Calculated properties

[r2SCAN+D3(BJ)] AuLaSn (No. 186), (0001) in-plane biaxial strain of -2% (remark: doubtful: the average over energy may be far from the value at the Fermi level itself, and can even change the other way): electronic density of states near the Fermi level (within about 0.2 eV) = 0.359 states/eV per atom
[DFT (PBEsol)] AgPd₃Zr₂ (No. 99): electronic density of states near the Fermi level (within about 0.2 eV) = 0.366 states/eV per atom, G_VRH = 58.50 GPa, Young's modulus E in the Hill approximation = 156.5 GPa, c11 = 203.6 GPa, c12 = 154.9 GPa, c13 = 114.2 GPa